A neutral La vacancy in AlPt4La2Ge3 (space group P-4m2) (30 atoms per supercell, pure elements as reference) was studied in r2SCAN+SOC (remark: doubtful: it includes the strain energy of another functional's geometry), where its formation enthalpy equals 4.63 eV. Within SevenNet-0 (machine-learned potential), the AlCu2Ag(110) surface (space group P4mm) (8.7 Å thick film) (remark: doubtful: the cells may differ in a second way, such as a distortion that only some of them made, so their differences needn't come from the stated change) is found to have a surface energy σ of 0.95 J/m^2.